orthorhombic YNiTl [Pnma, orthorhombic] by DFT (r2SCAN) -> density ρ 9.48 g/cm³, formation energy with respect to competing phases 51 meV atom⁻¹, E_coh per atom 3.97 eV atom⁻¹, DOS at the Fermi level 0.58 per eV per atom
monoclinic Fe9V3O16 [P2/m, monoclinic] by r2SCAN+U -> density ρ 5.02 g/cm³, formation energy with respect to competing phases 10 meV atom⁻¹
cubic potassium lithium molybdate (KLiMoO4) [P213, cubic] by DFT (r2SCAN) -> density ρ 2.81 g/cm³, formation energy with respect to competing phases -1 meV atom⁻¹, E_coh per atom 5.08 eV atom⁻¹
tetragonal ZrRe2Si2 [I4/mmm, tetragonal] by DFT-PBE -> density ρ 10.58 g/cm³, formation energy with respect to competing phases 243 meV atom⁻¹, E_coh per atom 6.55 eV atom⁻¹, DOS at the Fermi level 0.66 per eV per atom